First-principles data

With r²SCAN, we obtain for CrKTe2 (space group Fd-3m) a calculated direct band gap of 0.70 eV.

With r²SCAN, we obtain for LiNa4F5 (space group R-3m) a mass density of 2.85 g cm⁻³, a ΔE vs. competing phases of 26 meV per atom and a cohesive energy per atom of 4.00 eV atom⁻¹.